{"formula": "orthorhombic ScAlGa", "sg": "Cmcm", "case": "in the unit cell of ScAlSi", "xc": "GGA-PBEsol", "electron-phonon coupling parameter": 0.343, "conduction-electron mean free path at 300 K [nm]": 6.726}
{"formula": "tetragonal ordered In0.375Ga0.625Sb", "sg": "I-4m2", "xc": "PET-OMat-S (machine-learned potential)", "V/N [Å³/atom]": 32.4}